Simulation summary

r2SCAN+rVV10 predicts that Pnma NiGe(101) on P41212 TeO2(110) (remark: this method failed a lab check: work of separation) has a work per unit area to separate the interface into two free surfaces of 1.30 J/m². r2SCAN+rVV10 with HSE06 band edges predicts that F-43m BeSe(110) on R-3m Bi2Se3(0001) has a valence band lineup (film measured from the substrate) of -0.515 eV and a conduction band lineup (film measured from the substrate) of 2.60 eV. r2SCAN+rVV10 gives the GaSe(0001) (P6₃/mmc)/tetragonal Bi₂O₂Se(101) interface a work per unit area to separate the interface into two free surfaces of 0.266 J/m², a smallest cross-interface atomic separation of 3.36 Å and an interfacial dipole of 0.00652 eV. r2SCAN+rVV10 gives Cmcm NbB(010) on P42/mnm MgF2(100) a smallest cross-interface atomic separation of 2.26 Å and an interfacial dipole of -0.163 eV. a dielectric-dependent hybrid + SOC predicts that the junction between YAl₀.₂₅In₀.₇₅O₃ and SrZrO₃, pseudomorphic on KTa₀.₇₅Nb₀.₂₅O₃(001) has a valence band lineup (first layer measured from the second layer) of 0.476 eV, a calculated band gap of the first layer of 5.26 eV and a calculated band gap of the second layer of 5.90 eV. r2SCAN meta-GGA gives an amorphous SiO₂/HfO₂ gate stack with 75% Te–25% La oxide dipole layer (remark: a learned potential made the glass) a threshold voltage shift ΔV_th of -0.716 V, an increase in total thickness (Δd) of 3.47 Å and a per-cation energy referenced to the corresponding crystalline oxide of -0.390 eV. HSE06 + SOC gives the junction between Cd₀.₁₂₅Zn₀.₈₇₅O and ZnO, pseudomorphic on ZnO(10−10) a conduction band lineup (second layer measured from the first layer) of 0.269 eV, a calculated band gap of the first layer of 2.15 eV and a calculated band gap of the second layer of 2.47 eV. r2SCAN+rVV10 gives the cubic ZnTe(110)/orthorhombic Si₂N₂O(100) interface a smallest cross-interface atomic separation of 1.83 Å. r2SCAN+rVV10 with HSE06 band edges gives tetragonal Mo₅Si₃(101)/orthorhombic BiVO₄(010) (remark: this method failed a lab check: a barrier's change between two metals on one substrate) an electron barrier height of 0.380 eV and a hole barrier height of 3.17 eV. r2SCAN+rVV10 predicts that the cubic FeNi₃(111)/CrSi2-type NbGe₂(0001) interface has a work per unit area to separate the interface into two free surfaces of 3.94 J/m², a smallest cross-interface atomic separation of 2.39 Å and a work function difference (film minus the substrate) of 0.853 eV. r2SCAN+rVV10 predicts that the hexagonal MoP(10-11)/SnSe(010) (Cmcm) interface has a smallest cross-interface atomic separation of 2.65 Å and an interfacial dipole of 0.560 eV. r2SCAN with hybrid band edges gives the 4H-SiC–a-Hf₀.₇Si₀.₃O₂ interface (remark: a learned potential made the glass) a valence-band offset ΔE_v (barrier for holes from the semiconductor into the insulator) of 2.46 eV. a dielectric-dependent hybrid + SOC gives the junction between SrHfO₃ and Ba₀.₅Ca₀.₅SnO₃, pseudomorphic on SrZrO₃(001) (remark: this method failed a lab check: barrier for electrons) a conduction band lineup (second layer measured from the first layer) of -2.80 eV. r2SCAN+rVV10 with HSE06 band edges predicts that a film of tetragonal AcOBr(001) on cubic InP(100) has a valence band lineup (film measured from the substrate) of -2.43 eV and a conduction band lineup (film measured from the substrate) of 1.37 eV. r2SCAN meta-GGA gives AlSb(110) with a TaSi₂ overlayer an interface energy per unit area of 1.60 J/m². r2SCAN+rVV10 with HSE06 band edges gives a film of tetragonal Hg₂GeSe₄(001) on cubic Co₃O₄(100) a valence band lineup (film measured from the substrate) of 0.655 eV and a conduction band lineup (film measured from the substrate) of -1.42 eV. HSEsol gives tetragonal Ba₂S₃ (space group I4₁md, No. 109) an E_form of -1.87 eV per atom. r2SCAN+rVV10 predicts that the cubic LaNi₂(100)/hexagonal CdSe(11-20) interface has a smallest cross-interface atomic separation of 2.37 Å and an interfacial dipole of -1.79 eV. r2SCAN+rVV10 predicts that the rhombohedral Sb₂Te₃(0001)/anti-K2NiF4-type Ca₄P₂O(001) interface has a work per unit area to separate the interface into two free surfaces of 0.499 J/m², a smallest cross-interface atomic separation of 3.18 Å and an interfacial dipole of 1.16 eV. r2SCAN+rVV10 predicts that the L12 PaIr₃(100)/tetragonal CoPt(001) interface has a work per unit area to separate the interface into two free surfaces of 5.11 J/m², a smallest cross-interface atomic separation of 2.45 Å and a work function difference (film minus the substrate) of 0.708 eV. r2SCAN+rVV10 with HSE06 band edges predicts that a film of tetragonal TeO₂(100) on orthorhombic GeSe(100) has a valence band lineup (film measured from the substrate) of -1.41 eV and a conduction band lineup (film measured from the substrate) of 1.38 eV. r2SCAN+rVV10 predicts that HfTa2Se6 (space group C2/m) has a shear modulus of 28 GPa and an elastic modulus of 68 GPa. r2SCAN+rVV10 with HSE06 band edges predicts that a film of rhombohedral CaPdF₆(01-12) on high-temperature hexagonal BaAl₂O₄(10-10) has a valence band lineup (film measured from the substrate) of -1.48 eV and a conduction band lineup (film measured from the substrate) of -2.68 eV. HSE06 with r2SCAN's spin-orbit shift predicts that PtSe₂/SnSe bilayer has a calculated band gap of the bottom layer of 1.51 eV and a calculated band gap of the top layer of 1.74 eV.